Calculated properties

- Tl₂ZnHfS₄ (C2/m): MACE-MPA-0 (machine-learned potential) E_f -0.88 eV atom⁻¹
- orthorhombic plumbous fluoride: DFT-PBEsol lowest Γ-point phonon frequency excluding acoustic modes (imaginary reported as negative) 22.74 cm⁻¹, average electronic part of the relative permittivity 3.704, polarization-averaged long-wavelength refractive index 1.925; vs experimental value: refractive index 1.847 (at 589 nm, cation coordination 9, mean if anisotropic); PbF2 (phase not stated): electronic permittivity 3.08